[DFT (PBEsol)] SrPbSO6 (P312): static k value = 14.9